| Crystal | Symmetry | Case | Functional | Result |
|---|---|---|---|---|
| K2BaSrI6 | #146 | -1.5% equibiaxial strain in (0001), other strain components zero | hybrid DFT (HSE06) | calculated VBM–CBM gap 5.2 eV |
| FeIr3 | #123 | biaxial ε_∥ = +2.25%, (001) plane | hybrid DFT (HSE06) | mean atomic volume 14 Å³/atom |
| Mg2InPN4 | #31 | - | DD-RSH-CAM | calculated VBM–CBM gap 4.0 eV |
| MgZn4Se3Te2 | #160 | - | DFT-PBEsol | mean atomic volume 25 Å³/atom |